DFT (r2SCAN) run on Tl2BeF4 (Pnma) finished: rms displacement along one axis at 298 K (Tl) = 0.180 Å, rms displacement along one axis at 298 K (Be) = 0.145 Å, rms displacement along one axis at 298 K (F) = 0.208 Å
DFT (r2SCAN) run on Tb2CuS2O12H4 (No. 14) finished: rms displacement along one axis at 298 K (Tb) = 0.071 Å, rms displacement along one axis at 298 K (Cu) = 0.088 Å, rms displacement along one axis at 298 K (H) = 0.160 Å, rms displacement along one axis at 298 K (S) = 0.077 Å, rms displacement along one axis at 298 K (O) = 0.103 Å
DFT (r2SCAN) run on AlIrTiMg (No. 216) finished: rms displacement along one axis at 298 K (Mg) = 0.082 Å, rms displacement along one axis at 298 K (Ti) = 0.064 Å, rms displacement along one axis at 298 K (Ir) = 0.062 Å, rms displacement along one axis at 298 K (Al) = 0.073 Å
r²SCAN+rVV10 run on MnBaSe2 (No. 14) finished: rms displacement along one axis at 298 K (Ba) = 0.116 Å, rms displacement along one axis at 298 K (Mn) = 0.129 Å, rms displacement along one axis at 298 K (Se) = 0.123 Å
r²SCAN+U run on Hf2MnBa3O9 (No. 164) finished: rms displacement along one axis at 298 K (Ba) = 0.071 Å, rms displacement along one axis at 298 K (Mn) = 0.052 Å, rms displacement along one axis at 298 K (Hf) = 0.052 Å, rms displacement along one axis at 298 K (O) = 0.077 Å
DFT (r2SCAN) run on Ba(SCN)2 (C2/c) finished: rms displacement along one axis at 298 K (Ba) = 0.133 Å, rms displacement along one axis at 298 K (C) = 0.156 Å, rms displacement along one axis at 298 K (N) = 0.169 Å, rms displacement along one axis at 298 K (S) = 0.228 Å
r²SCAN+rVV10 run on Ba3SiS5 (No. 62) finished: rms displacement along one axis at 298 K (Ba) = 0.106 Å, rms displacement along one axis at 298 K (Si) = 0.088 Å, rms displacement along one axis at 298 K (S) = 0.110 Å
DFT (r2SCAN) run on Cu2BaS2 (No. 62) finished: rms displacement along one axis at 298 K (Ba) = 0.093 Å, rms displacement along one axis at 298 K (Cu) = 0.126 Å, rms displacement along one axis at 298 K (S) = 0.089 Å
r²SCAN+U run on Ti2NiO5 (No. 63) finished: rms displacement along one axis at 298 K (Ni) = 0.070 Å, rms displacement along one axis at 298 K (Ti) = 0.064 Å, rms displacement along one axis at 298 K (O) = 0.079 Å
r²SCAN+rVV10 run on rock-salt MnTe (Fm-3m) finished: rms displacement along one axis at 298 K (Mn) = 0.127 Å, rms displacement along one axis at 298 K (Te) = 0.103 Å
r²SCAN+rVV10 run on BiSiTe3 (P-31m) finished: rms displacement along one axis at 298 K (Bi) = 0.136 Å, rms displacement along one axis at 298 K (Si) = 0.121 Å, rms displacement along one axis at 298 K (Te) = 0.129 Å
r²SCAN+rVV10 run on BiSbS3 (No. 62) finished: rms displacement along one axis at 298 K (Bi) = 0.133 Å, rms displacement along one axis at 298 K (Sb) = 0.133 Å, rms displacement along one axis at 298 K (S) = 0.131 Å
DFT (r2SCAN) run on BaSc2S4 (Pnma) finished: rms displacement along one axis at 298 K (Ba) = 0.089 Å, rms displacement along one axis at 298 K (Sc) = 0.085 Å, rms displacement along one axis at 298 K (S) = 0.086 Å
DFT (r2SCAN) run on filled skutterudite Ru4LaAs12 finished: rms displacement along one axis at 298 K (La) = 0.105 Å, rms displacement along one axis at 298 K (Ru) = 0.056 Å, rms displacement along one axis at 298 K (As) = 0.065 Å
r²SCAN+U run on CrAl3Zn2O8 (No. 166) finished: rms displacement along one axis at 298 K (Zn) = 0.065 Å, rms displacement along one axis at 298 K (Al) = 0.058 Å, rms displacement along one axis at 298 K (Cr) = 0.053 Å, rms displacement along one axis at 298 K (O) = 0.062 Å
DFT (r2SCAN) run on Cu3Au-type Ir3Zr finished: rms displacement along one axis at 298 K (Zr) = 0.054 Å, rms displacement along one axis at 298 K (Ir) = 0.052 Å